DFT results

compound & space group & theory & result \\
\hline
La3Pd2Ag3 & No. 63 & DFT-r2SCAN & plasma frequency 2.77 eV; rms electron group velocity at E_F 3.70 ×10⁵ m/s; resistivity–mean free path product (ρλ) 25.2 ×10⁻¹⁶ Ω m²; ħω_p,min 2.04 eV; max. plasma freq. 3.27 eV; ρλ product along the best axis 18.4 ×10⁻¹⁶ Ω m² \\
La12Ru3In2 & No. 139 & DFT-r2SCAN & plasma frequency 2.06 eV; rms electron group velocity at E_F 2.19 ×10⁵ m/s; resistivity–mean free path product (ρλ) 28.2 ×10⁻¹⁶ Ω m²; ħω_p,min 1.86 eV; max. plasma freq. 2.40 eV; ρλ product along the best axis 22.2 ×10⁻¹⁶ Ω m² \\
CsAgCl3 & I4/mmm & r2SCAN+rVV10 & plasma frequency 2.20 eV; rms electron group velocity at E_F 5.39 ×10⁵ m/s; resistivity–mean free path product (ρλ) 57.5 ×10⁻¹⁶ Ω m²; ħω_p,min 1.70 eV; max. plasma freq. 2.41 eV; ρλ product along the best axis 46.9 ×10⁻¹⁶ Ω m² \\
Ba3ZnIn3 & No. 12 & DFT-r2SCAN & plasma frequency 2.44 eV; rms electron group velocity at E_F 4.01 ×10⁵ m/s; resistivity–mean free path product (ρλ) 35.8 ×10⁻¹⁶ Ω m²; ħω_p,min 1.26 eV; max. plasma freq. 3.67 eV; ρλ product along the best axis 16.8 ×10⁻¹⁶ Ω m² \\
CmAg5 & No. 216 & DFT-r2SCAN & plasma frequency 3.99 eV; rms electron group velocity at E_F 4.87 ×10⁵ m/s; resistivity–mean free path product (ρλ) 17.7 ×10⁻¹⁶ Ω m²; spin polarization P of the electric current 15 % \\
Pd5PtGa2 & No. 55 & DFT-r2SCAN & plasma frequency 4.36 eV; rms electron group velocity at E_F 3.58 ×10⁵ m/s; resistivity–mean free path product (ρλ) 10.7 ×10⁻¹⁶ Ω m²; ħω_p,min 4.15 eV; max. plasma freq. 4.52 eV; ρλ product along the best axis 10.1 ×10⁻¹⁶ Ω m² \\
Mn2CoSi & No. 47 & DFT-r2SCAN & plasma frequency 3.60 eV; rms electron group velocity at E_F 3.84 ×10⁵ m/s; resistivity–mean free path product (ρλ) 15.4 ×10⁻¹⁶ Ω m²; ħω_p,min 2.81 eV; max. plasma freq. 4.51 eV; ρλ product along the best axis 9.89 ×10⁻¹⁶ Ω m² \\
Sr2Cu3ZnSn4 & P-4m2 & DFT-r2SCAN & plasma frequency 5.19 eV; rms electron group velocity at E_F 8.23 ×10⁵ m/s; resistivity–mean free path product (ρλ) 15.4 ×10⁻¹⁶ Ω m²; ħω_p,min 3.88 eV; max. plasma freq. 5.74 eV; ρλ product along the best axis 12.6 ×10⁻¹⁶ Ω m² \\
KAuSn3 & No. 107 & DFT-r2SCAN & plasma frequency 4.77 eV; rms electron group velocity at E_F 7.68 ×10⁵ m/s; resistivity–mean free path product (ρλ) 18.3 ×10⁻¹⁶ Ω m²; ħω_p,min 3.14 eV; max. plasma freq. 5.41 eV; ρλ product along the best axis 14.8 ×10⁻¹⁶ Ω m² \\
Sc6BiP2Se3 & C2/m & DFT-r2SCAN & plasma frequency 2.73 eV; rms electron group velocity at E_F 4.05 ×10⁵ m/s; resistivity–mean free path product (ρλ) 28.7 ×10⁻¹⁶ Ω m²; ħω_p,min 1.97 eV; max. plasma freq. 3.36 eV; ρλ product along the best axis 19.5 ×10⁻¹⁶ Ω m² \\
EuOsRhSi2 & No. 119 & DFT-r2SCAN & plasma frequency 3.68 eV; rms electron group velocity at E_F 3.75 ×10⁵ m/s; resistivity–mean free path product (ρλ) 15.1 ×10⁻¹⁶ Ω m²; ħω_p,min 3.32 eV; max. plasma freq. 4.32 eV; ρλ product along the best axis 11.6 ×10⁻¹⁶ Ω m² \\
YCuIn2 & No. 139 & DFT-r2SCAN & plasma frequency 4.81 eV; rms electron group velocity at E_F 8.52 ×10⁵ m/s; resistivity–mean free path product (ρλ) 18.6 ×10⁻¹⁶ Ω m²; ħω_p,min 3.42 eV; max. plasma freq. 5.37 eV; ρλ product along the best axis 15.3 ×10⁻¹⁶ Ω m² \\
CrFe7Al4 & P-3m1 & DFT-r2SCAN & plasma frequency 2.42 eV; rms electron group velocity at E_F 2.21 ×10⁵ m/s; resistivity–mean free path product (ρλ) 22.3 ×10⁻¹⁶ Ω m²; ħω_p,min 1.11 eV; max. plasma freq. 2.86 eV; ρλ product along the best axis 16.8 ×10⁻¹⁶ Ω m² \\
LaYCo2Sn2C & No. 8 & DFT-r2SCAN & plasma frequency 3.34 eV; rms electron group velocity at E_F 3.90 ×10⁵ m/s; resistivity–mean free path product (ρλ) 18.4 ×10⁻¹⁶ Ω m²; ħω_p,min 2.56 eV; max. plasma freq. 3.75 eV; ρλ product along the best axis 15.1 ×10⁻¹⁶ Ω m² \\
NiRuCuGe & No. 216 & DFT-r2SCAN & plasma frequency 4.94 eV; rms electron group velocity at E_F 4.94 ×10⁵ m/s; resistivity–mean free path product (ρλ) 11.5 ×10⁻¹⁶ Ω m² \\
Y2Pt3ZnGe4 & No. 115 & DFT-r2SCAN & plasma frequency 4.82 eV; rms electron group velocity at E_F 7.78 ×10⁵ m/s; resistivity–mean free path product (ρλ) 16.9 ×10⁻¹⁶ Ω m²; ħω_p,min 4.31 eV; max. plasma freq. 5.06 eV; ρλ product along the best axis 15.5 ×10⁻¹⁶ Ω m² \\
Zr2Fe2Co15 & No. 166 & DFT-r2SCAN & plasma frequency 3.36 eV; rms electron group velocity at E_F 2.68 ×10⁵ m/s; resistivity–mean free path product (ρλ) 16.3 ×10⁻¹⁶ Ω m²; ħω_p,min 3.24 eV; max. plasma freq. 3.59 eV; ρλ product along the best axis 15.2 ×10⁻¹⁶ Ω m² \\
ZrZn5 & No. 191 & DFT-r2SCAN & plasma frequency 3.41 eV; rms electron group velocity at E_F 4.50 ×10⁵ m/s; resistivity–mean free path product (ρλ) 22.7 ×10⁻¹⁶ Ω m²; ħω_p,min 3.33 eV; max. plasma freq. 3.44 eV; ρλ product along the best axis 21.7 ×10⁻¹⁶ Ω m² \\
CaZnAl2 & No. 63 & DFT-r2SCAN & plasma frequency 4.00 eV; rms electron group velocity at E_F 6.51 ×10⁵ m/s; resistivity–mean free path product (ρλ) 21.1 ×10⁻¹⁶ Ω m²; ħω_p,min 2.65 eV; max. plasma freq. 5.40 eV; ρλ product along the best axis 12.2 ×10⁻¹⁶ Ω m² \\
Sr4Pt2Al3 & No. 12 & DFT-r2SCAN & plasma frequency 2.87 eV; rms electron group velocity at E_F 4.67 ×10⁵ m/s; resistivity–mean free path product (ρλ) 30.9 ×10⁻¹⁶ Ω m²; ħω_p,min 2.29 eV; max. plasma freq. 3.65 eV; ρλ product along the best axis 21.5 ×10⁻¹⁶ Ω m² \\
Pd3Bi2Sb & No. 63 & DFT-r2SCAN & plasma frequency 5.66 eV; rms electron group velocity at E_F 8.00 ×10⁵ m/s; resistivity–mean free path product (ρλ) 13.1 ×10⁻¹⁶ Ω m²; ħω_p,min 5.52 eV; max. plasma freq. 5.83 eV; ρλ product along the best axis 11.9 ×10⁻¹⁶ Ω m² \\
CuTiTaS4 & Imma & DFT-r2SCAN & plasma frequency 2.01 eV; rms electron group velocity at E_F 2.48 ×10⁵ m/s; resistivity–mean free path product (ρλ) 33.7 ×10⁻¹⁶ Ω m²; ħω_p,min 1.63 eV; max. plasma freq. 2.21 eV; ρλ product along the best axis 29.1 ×10⁻¹⁶ Ω m² \\
TmCoSi & No. 62 & DFT-r2SCAN & plasma frequency 2.36 eV; rms electron group velocity at E_F 2.30 ×10⁵ m/s; resistivity–mean free path product (ρλ) 21.9 ×10⁻¹⁶ Ω m²; ħω_p,min 1.73 eV; max. plasma freq. 2.96 eV; ρλ product along the best axis 13.7 ×10⁻¹⁶ Ω m² \\
LaPTe & No. 62 & r2SCAN+rVV10 & plasma frequency 0.48 eV; rms electron group velocity at E_F 2.51 ×10⁵ m/s; resistivity–mean free path product (ρλ) 563 ×10⁻¹⁶ Ω m²; ħω_p,min 0.34 eV; max. plasma freq. 0.56 eV; ρλ product along the best axis 401 ×10⁻¹⁶ Ω m² \\